DFT results

[DFT-r2SCAN] cobalt disilicide (Fm-3m), Cd incorporated on the Si sublattice (Cd_Si) (remark: not checked against measurements): heat of solution of cadmium (references: bulk Cd and bulk Si) = 2.72 eV
[DFT-r2SCAN] tetragonal (P42/nmc) HfO2 doped with Mg on 3.12% of the cation sites, with compensating vacancies on 1.56% and uncompensated vacancies on 1.56% of the O sites, zero stress, one Hf31MgO62 special quasirandom structure (SQS) (remark: the same calculation in r2SCAN+rVV10 missed its lab check; the tetragonal cell is distorted, and is tetragonal only on average): energy difference from the polar Pca2_1 phase, E − E(Pca2_1) = 52.9 meV per formula unit
[DD-PBE0] Cl_O in amorphous In-Zn oxide (In:Zn = 1:3), site-averaged value (remark: a learned potential made the glass; not checked against measurements; a lower hop is often missed; one hop doesn't show how mobile it is): lowest E_m for one Cl hop, q = +1 = 1.97 eV
[DFT-r2SCAN] single O atom inserted into amorphous WN, mean over configurations, site fraction ½ on the most stable site, ideal triplet O2 gas reservoir (remark: not checked against measurements; a most stable site has a host atom moved to another place, and a lower one may have been missed; the glass itself settled at a site, which makes this unsure; a learned potential made the glass): lg(p_gas/bar) at 25 °C = -85.8, lg(p_gas/bar) at 100 °C = -66.6, lg(p_gas/bar) at 400 °C = -32.6
[r2SCAN ΔSCF] a-In–Ga–Zn–O with cation ratio In:Ga:Zn = 1:1:4, O atom (neighbours Zn at 1.96 Å (which has 4 O), Zn at 2.04 Å (4 O), Zn at 2.05 Å (4 O), In at 2.14 Å (5 O); 2.43 Å from the defect) at an O vacancy (charge +2; the missing O was bonded to 1 In and 3 Zn; nearest metals Zn at 1.8 Å, Zn at 2.0 Å, Zn at 2.2 Å, In at 2.4 Å and Ga at 3.5 Å) (remark: not checked against measurements; a learned potential made the glass; without the cell's charged background, about 0.2 eV higher per unit of positive charge): O 1s binding energy relative to the average for oxygen in the defect-free film = 0.25 eV
[DFT-r2SCAN] monoclinic HfO2(010) between W(110) electrodes with 5.6 more O per nm², O atom (bonded to 2 Hf at 1.95 to 1.99 Å and 1 W at 2.15 Å; 2.0 Å from the defect's centre; 2.2 Å into the monoclinic HfO2(010) from the electrode's outer plane) at an O vacancy (3.9 Å into the monoclinic HfO2(010) from the electrode's outer plane) in a stack (remark: one small model of the interface; includes a wider rearrangement of the stack): O Bader charge (ground state) = -1.32 e, increase in electron population on the core-hole atom from states within about 1 eV of the Fermi energy = -0.01
[HSE06 ΔSCF] slab of Al0.25Ga0.75N with Si3N4-covered polar faces, N atom (bonded to 1 H at 1.01 Å and 3 Ga at 1.95 to 1.96 Å; bonded to the added H; 4.0 Å into the Al0.25Ga0.75N from the interface at the metal face (0001) of Al0.25Ga0.75N) at interstitial H (charge +1; 3.9 Å into the Al0.25Ga0.75N from the interface at the metal face (0001) of Al0.25Ga0.75N) in a stack (remark: atoms' shifts narrowly missed their lab check; one small model of the interface): N 1s core-level shift (CLS) referenced to the same atom in the defect-free cell = 1.31 eV
[DFT-HSE06] wurtzite gallium mononitride, Ag incorporated on the Ga sublattice (Ag_Ga), charge -1, spin 1/2, about C3v symmetry, nucleus: Ga with 4 N at 1.88 to 1.96 Å, 3.87 Å from the atom with the most spin, mean of 6 alike: e²qQ/h for ⁶⁹Ga = -18.3 MHz, asymmetry of the EFG tensor = 0.23, Voronoi spin population of the atom = -0.001 electrons, atomic p spin population ρ_p (PAW sphere) = -0.001 electrons
[LAK on r2SCAN geometries] P6_3mc ZnO with a substitutional Bi_Zn concentration of 5.9×10²⁰ cm⁻³ (1.39% of Zn sites), neutral dopants in a periodic supercell, undoped r2SCAN lattice parameters, without SOC (remark: the same calculation in HSE06 missed its lab check): c-axis electron conductivity mass of the pristine host under equivalent rigid-band n-type doping = 0.389 m_0, optical effective mass normal to c of the undoped host at the same electron density in the rigid-band approximation = 0.403 m_0
[DFT-HSE06] adatom of Zr on free-standing monolayer ZrNCl (β) (remark: depends on the cell's size; the same atoms are lower as another defect; such values missed their lab check): charge-state transition level (+/2+) referenced to the VBM = 1.86 eV, charge-state transition level (+/2+) under the CBM = 1.03 eV, (+2/+1) charge transition level relative to the vacuum level = -5.57 eV
[RPBE on r2SCAN geometries] α-Al2O3(0001) covered by 15.3 bridging OH groups per nm², recoil ejection of Al from the surface, 1.37 nm² slab at 0 K, Al launched along the outward normal from 1.76 Å below the top atom, 6 bonds to substrate O (remark: not checked against measurements): unrelaxed removal energy of neutral Al (all atoms fixed) = 15.16 eV
[HSE06 on r2SCAN geometries] a-In–Ga–Zn–O with cation ratio In:Ga:Zn = 2:1:1, O atom (bonded to 3 In; 3.89 Å from the defect) at an O vacancy with one H 3.1 Å away (charge -1; as H on metal; the missing O was bonded to 1 Ga and 2 Zn; the metals nearest to the vacant site are Zn at 1.6 Å, Ga at 1.6 Å, Zn at 2.2 Å, Zn at 2.6 Å and In at 3.3 Å) (remark: such values missed their lab check; a learned potential made the glass; the structure isn't a minimum in HSE06; it may ionize in a larger cell; metals trap two of the electrons, and in HSE06 such forms are almost never as stable as charge +1): ¹⁷O quadrupolar coupling constant C_Q = 5.70 MHz
[r2SCAN with HSE06 band edges] C-type yttrium sesquioxide, Co in an interstitial position (Co_i) (remark: a lower state may be missing; less sure for a partly filled d or f shell; an unsure finite-size correction; the carriers may be the host's own; a charge may not be stable; the host's gap may be too narrow): charge-state transition level (3+/4+) referenced to the VBM = 0.32 eV, charge-state transition level (3+/4+) under the CBM = 5.33 eV
[ωB97M-V//r2SCAN+rVV10] acetylacetone (enol) adsorbed on hydroxylated tetragonal SrTiO3(001), SrO-ended, with 3.3 OH that bridge two Sr and 3.3 lattice OH per nm², coverage 0.83 per nm², reacted: split into C5H7O2 (on Sr) and H (on O), 1 O-H bond opened (remark: not checked against measurements; the real surface's reconstruction is left out; the surface is metastable, as it has a lower form; other products may be lower): E_ads for reactive adsorption from the gas phase (negative if exothermic) = -1.98 eV
[DD-RSH-CAM] dysprosium sesquioxide (Ia-3), Mg incorporated on the Dy sublattice (Mg_Dy), Wyckoff 8a site, 6-fold coordinated by O, mean neighbour distance 2.28 Å (remark: a charge may not be stable; the host's gap may be too wide; this method missed its lab check; 4f levels left out): charge-state transition level (2+/3+) referenced to the VBM = 1.48 eV, charge-state transition level (2+/3+) under the CBM = 5.25 eV, charge-state transition level (+/2+) referenced to the VBM = 1.57 eV, charge-state transition level (+/2+) under the CBM = 5.15 eV
[B3LYP-D4/C-PCM] first intermediate in the aqueous cleavage of the Si-H bond of Si(SiH3)F2-H (a cluster model of silicon) by NH2O⁻, 3 further explicit waters, etchant at 1 mol/L, associative path; at this point: adduct: interatomic distance r(Si-H) for the bond to the departing group = 1.490 Å, silicon–oxygen distance in the new bond = 1.815 Å, ∠(new bond, bond to LG) = 91 degrees